## LaNi₂Be₂ (103) (space group I4/mmm), no spin
r2SCAN meta-GGA results
surface energy: 0.96 J/m²

## CuAl₇As₈ (110) (space group F4̄3m)
r2SCAN meta-GGA results
surface energy: 0.82 J/m²

## BaLa2Au3Si3 (space group P-6m2), (0001) surface, another cut
DFT (PBE) results
surface energy: 0.95 J/m²

## D022 HfGa₃ (112)
r2SCAN meta-GGA results
surface energy: 1.37 J/m²

## Na₄Pd₉Pb₃ (110) (space group Pm3̄m)
r²SCAN+rVV10 results
surface energy: 0.80 J/m²

## Li4La3Ge4 (space group Immm), (011) surface
DFT (PBE) results
surface energy: 0.94 J/m²

## BaIr₂B₂H (001) (space group I4mm)
r2SCAN meta-GGA results
surface energy: 0.80 J/m²

## CrB-type ThRu (010)
r²SCAN+rVV10 results
surface energy: 1.17 J/m²